[PBEsol on HSE06 geometries] wurtzite aluminum nitride, Zn_{Al}–Zn_{Al} pair, charge -1, spin 1/2, about Cs symmetry, nucleus: Al with 4 N at 1.87 to 1.91 Å, 4.36 Å from the atom with the most spin, mean of 2 alike (remark: the isotropic part lacks core polarization): ²⁷Al isotropic hyperfine coupling constant = -4.52 MHz, ²⁷Al anisotropic hyperfine constant b (A∥ = a + 2b) = 0.61 MHz
[PBEsol on HSE06 geometries] α-alumina (R-3c), point defect Ni_{i}, charge -1, spin 1/2, about C1 symmetry, nucleus: Al with 5 O at 1.83 to 2.07 Å and 1 Ni at 2.28 Å, 2.28 Å from the atom with the most spin (remark: this charge is never the stable one; the isotropic part lacks core polarization): ²⁷Al isotropic hyperfine coupling constant = 307 MHz, ²⁷Al anisotropic hyperfine constant b (A∥ = a + 2b) = 7.45 MHz